| Formula | Symmetry | System | Theory | Remark | Common logarithm of the equilibrium I-to-host atom ratio in solid solution at 100 °C | Common logarithm of the equilibrium I-to-host atom ratio in solid solution at 400 °C | Common logarithm of the equilibrium I-to-host atom ratio in solid solution at 800 °C |
|---|---|---|---|---|---|---|---|
| CoSi (cobalt monosilicide) | #198 | interstitial I ($\mathrm{I_{i}}$), I takes a site of Si and pushes that atom out, under 1 bar of I2, if no compound forms | r2SCAN+rVV10 on rescaled r2SCAN geometries | not checked against measurements; the small cell strains the interstitial, raising its energy | -169.4 | -96.1 | -62.1 |
| Al (aluminum) | #225 | interstitial I ($\mathrm{I_{i}}$), I takes a site of Al and pushes that atom out, under 1 bar each of HI and H2, if no compound forms | r²SCAN | not checked against measurements; the small cell strains the interstitial, raising its energy | -94.0 | -53.8 | -35.1 |
| HfN (hafnium nitride) | #225 | interstitial I ($\mathrm{I_{i}}$), I takes a site of N and pushes that atom out, under 1 bar of I2, if no compound forms | r²SCAN | not checked against measurements; the lowest interstitial has a host atom off its site, which may take a high barrier to reach; the small cell strains the interstitial, raising its energy | -196.4 | -110.8 | -71.1 |